ThOs2Si2 (space group I4/mmm)
functional: r2SCAN meta-GGA
net moment: 0.0 μB/atom

HgCa₂Br₆ (space group Pnnm)
functional: rev-vdW-DF2
net moment: 0.0 μB/atom

Pt₂NiTi (space group I4/mmm)
functional: r2SCAN meta-GGA
net moment: 0.0 μB/atom

PtIrNb (space group Imm2)
functional: r2SCAN meta-GGA
net moment: 0.0 μB/atom

Nb₂MgB₆ (space group P6/mmm)
functional: r2SCAN meta-GGA
net moment: 0.0 μB/atom

Be₂NiCo (space group Fm-3m)
functional: r2SCAN meta-GGA
net moment: 0.0 μB/atom

ScS₂ (space group P-3m1)
functional: DFT (PBE)
net moment: 0.0 μB/atom

Al₉Co₄Ca₂Si₅ (space group P-3m1)
functional: r2SCAN meta-GGA
net moment: 0.0 μB/atom

MgInAlO4 (space group P2/m)
functional: r2SCAN meta-GGA
net moment: 0.0 μB/atom

ZnP2H2 (space group P1)
functional: r2SCAN meta-GGA
net moment: 0.0 μB/atom

RuCr₂C₂ (space group Cmcm)
functional: r2SCAN meta-GGA
net moment: 0.0 μB/atom

Ga₂Zn₂S₅ (space group P-4)
functional: r²SCAN+rVV10
net moment: 0.0 μB/atom

TiRb₂Cl₄F₂ (space group C2/m)
functional: r²SCAN+rVV10
net moment: 0.0 μB/atom

V₅Sb₄ (space group I4/m)
functional: r2SCAN meta-GGA
net moment: 0.6 μB/atom

AuBa₂I₂ (space group P-3m1)
functional: vdW-DF-cx
net moment: 0.0 μB/atom

RbGeBr₃ (space group R3c)
functional: r²SCAN+rVV10
net moment: 0.0 μB/atom

defect chalcopyrite Ga₂ZnS₄
functional: HSE06+D3
net moment: 0.0 μB/atom

Tl2GaAlTe4 (space group I-42m)
functional: r²SCAN+rVV10
net moment: 0.0 μB/atom

Ca2AgGa (space group Amm2)
functional: r2SCAN meta-GGA
net moment: 0.0 μB/atom

VPbO₃Br (space group Pca2₁)
functional: r²SCAN+rVV10
net moment: 0.0 μB/atom

ZrCuAs2 (space group P4/nmm)
functional: DFT (PBE)
net moment: 0.0 μB/atom

spinel CdLu₂Se₄
functional: r²SCAN+rVV10
net moment: 0.0 μB/atom

SnSrAs₂ (space group I4/mcm)
functional: r²SCAN+rVV10
net moment: 0.0 μB/atom

SrPdSb (space group Pnma)
functional: r²SCAN+rVV10
net moment: 0.0 μB/atom

Mg2HfNi2 (space group I4mm)
functional: r2SCAN meta-GGA
remark: the magnetic order is undecided
net moment: 0.0 μB/atom

Cu₈V₂Sb₂H (space group P4/mmm)
functional: r2SCAN meta-GGA
net moment: 0.0 μB/atom

NbFeAs (space group Pnma)
functional: r²SCAN+rVV10
net moment: 0.0 μB/atom

RhPaSi₃ (space group I4mm)
functional: r2SCAN meta-GGA
net moment: 0.1 μB/atom

ScIr4In4 (space group R-3m)
functional: DFT-LDA
net moment: 0.0 μB/atom

Ru₂Rh₂Te₃I₂ (space group R3m)
functional: r²SCAN+rVV10
net moment: 0.0 μB/atom

LiTl2CoCl6 (space group Fm-3m)
functional: r²SCAN+rVV10
net moment: 0.0 μB/atom

Pb₄Pd₄GeAs (space group Cm)
functional: r²SCAN+rVV10
net moment: 0.0 μB/atom